First-principles data

Compound	Symmetry	Method	Remark	Effective mass of electrons [mₑ]
In5Al2P7	R3m	DFT-r2SCAN	-	0.12
MgZn7S8	P3m1	DFT-PBEsol	-	0.18
Hf<sub>2</sub>N<sub>2</sub>Se	P6<sub>3</sub>/mmc	DFT-r2SCAN	-	0.42
AgLiHgSiTe<sub>4</sub>	I-4	PBEsol+D3(BJ)	-	0.10
Mg2CdZn2S5	I-4m2	DFT (LDA)	-	0.19
Na<sub>2</sub>H<sub>2</sub>Cl<sub>3</sub>F	Pm	r²SCAN+D3(BJ)-ATM	-	0.47
ZrPt<sub>2</sub>S<sub>4</sub>Se<sub>2</sub>	Cm	SCAN	doubtful: the cells may differ in a second way, such as a distortion that only some of them made, so their differences needn't come from the stated change	0.78
Mg<sub>2</sub>Zn<sub>2</sub>SnGeO<sub>8</sub>	C2/m	WC	-	0.24
BaRaCaSO<sub>6</sub>	F-43m	vdW-DF2	-	0.49
CsRbKSb	F-43m	HLE17	-	0.20
lithium scandium oxide	I-42d	r²SCAN+D3(BJ)	-	1.01
BaPb<sub>5</sub>Sr<sub>2</sub>Ta<sub>4</sub>O<sub>18</sub>	P-6	DFT-PBEsol	-	1.16
Pb<sub>3</sub>CdTe<sub>4</sub>	C2/m	DFT-r2SCAN	-	0.17
K₄H₄TeSSe₂	Cm, monoclinic	DFT-PBEsol	-	0.36
Ba<sub>2</sub>AuAs	R-3m	DFT-r2SCAN	-	0.31
NaCd<sub>2</sub>GaO<sub>4</sub>	I-42m	DFT-HSE06	-	0.27
La2Mn2O3Te2	Immm	TASK	-	1.01
NaBeSb	P4/nmm	DFT-r2SCAN	-	0.32
silver(I) iodate	R3m	AM05	-	0.57
Sr₃AsBr₃	Pm-3m	SG4	-	0.38
Hf2SnSSe5	P3m1	HSE06+D3(BJ)	-	0.41
Sn<sub>5</sub>Pb<sub>3</sub>O<sub>12</sub>	P1	DFT (LDA)	-	1.16
MoWS<sub>6</sub>	P4cc	r²SCAN+D3(BJ)	-	0.40
LaY<sub>2</sub>LuO<sub>6</sub>	P3m1	DFT-PBEsol	doubtful	1.56